{"compound": "Cr2Mn3Al", "space_group": "P4/mmm", "system": "(001)-plane biaxial strain: +1.5%", "method": "PBEsol", "remark": "without LO-TO splitting", "highest optical phonon frequency at Γ [cm^-1]": 379}
{"compound": "TiNi5", "space_group": "Cmmm", "system": "-1% uniaxial strain along [001]", "method": "r2SCAN", "mean atomic volume [Å³ per atom]": 11}
{"compound": "ZrTaRu2", "space_group": "P4/mmm", "method": "PBEsol", "Debye characteristic temperature from elastic data [K]": 313.7}
{"compound": "LiHg2BSe4", "space_group": "I-4", "method": "SOGGA11-X", "calculated band gap Eg [eV]": 3.2}